Simulation summary

Task: estimate the a calculation of effective masses (r²SCAN on HSE06's structure, without spin-orbit coupling) result for the silver sulfide Ag₂S in No. 63.
Answer: minimum eigenvalue of the hole effective-mass tensor 0.42 m_e, hole effective mass in the heaviest direction 1.52 m_e, energy separation between the highest and second-highest valence bands at the VBM k-point 0.37 eV, minimum interband spacing to the next-higher band over near-edge electron states 0.25 eV, minimum splitting between the top two valence bands near the VBM 0.20 eV and larger of the average electron and hole effective masses in r2SCAN 0.78 m_e
Experimentally, Ag2S (α, acanthite, P21/c) has a hole mass of 1.096 m_e (polycrystal).

Q: What does a calculation of effective masses (r²SCAN on HSE06's structure, without spin-orbit coupling) give for SnYSbO₆ in No. 102?
A: The minimum eigenvalue of the hole effective-mass tensor is 2.19 m_e, the hole effective mass in the heaviest direction is 2.25 m_e, the energy separation between the highest and second-highest valence bands at the VBM k-point is 0.52 eV, the minimum interband spacing to the next-higher band over near-edge electron states is 1.70 eV, the minimum splitting between the top two valence bands near the VBM is 0.20 eV and the absolute CBM offset between spin channels is 0.00 eV.

Task: estimate the a calculation of effective masses (r²SCAN on HSE06's structure, without spin-orbit coupling) result for monoclinic Cu₂SiS₃.
Answer: minimum eigenvalue of the hole effective-mass tensor 0.82 m_e, hole effective mass in the heaviest direction 3.70 m_e, energy separation between the highest and second-highest valence bands at the VBM k-point 0.15 eV, minimum interband spacing to the next-higher band over near-edge electron states 0.57 eV, minimum splitting between the top two valence bands near the VBM 0.07 eV and absolute CBM offset between spin channels 0.00 eV

Task: estimate the r²SCAN result for the copper mercury zirconium selenide Cu₂HgZrSe₄ in No. 121.
Answer: minimum eigenvalue of the hole effective-mass tensor 1.49 m_e, hole effective mass in the heaviest direction 2.24 m_e, density of states effective mass of holes mdh 3.23 m_e, energy separation between the highest and second-highest valence bands at the VBM k-point 0.00 eV, minimum splitting between the top two valence bands near the VBM 0.00 eV and absolute VBM offset between spin channels 0.00 eV